formula & method & remark & result \\
\hline
single Sb adatom at a type-A step edge (square microfacet) of Pd(111) & transition-state theory on PBEsol & the same calculation in r2SCAN+rVV10 missed its lab check on barriers & rate per path of hopping on the terrace (25 °C) 2.4e+10 s⁻¹; rate per path of hopping on the terrace (100 °C) 6.1e+10 s⁻¹ \\
single Al adatom at a B-type step on Al(111) with 50% Zn in the edge row, at every other site & transition-state theory on RPBE with r2SCAN+rVV10's prefactor & the same calculation in r2SCAN+rVV10 missed its lab check on barriers; the adatom is metastable, as it's lower once it enters or rearranges the surface; the added element's arrangement is assumed; only a scale, as the barrier is under 3 kT & rate per path of hopping on the terrace (25 °C) 2.4e+12 s⁻¹; rate per path of hopping on the terrace (100 °C) 2.6e+12 s⁻¹; rate per path of hopping on the terrace (250 °C) 2.8e+12 s⁻¹; rate per path of hopping on the terrace (400 °C) 2.9e+12 s⁻¹ \\
individual Cr adatom at the Hf(0001) B-step with triangular microfacets & transition-state theory on PBEsol & the same calculation in r2SCAN+rVV10 missed its lab check on barriers; only a scale, as the barrier is under 3 kT & rate per path of hopping on the terrace (25 °C) 2.3e+11 s⁻¹; rate per path of hopping on the terrace (100 °C) 3.5e+11 s⁻¹; rate per path of hopping on the terrace (250 °C) 5.6e+11 s⁻¹; rate per path of hopping on the terrace (400 °C) 7.3e+11 s⁻¹ \\
single Zn adatom at a type-A step edge (square microfacet) of Os(0001) & transition-state theory on PBEsol with r2SCAN+rVV10's prefactor & the same calculation in r2SCAN+rVV10 missed its lab check on barriers & rate per path of hopping on the terrace (25 °C) 4.2e+10 s⁻¹; rate per path of hopping on the terrace (100 °C) 9.1e+10 s⁻¹ \\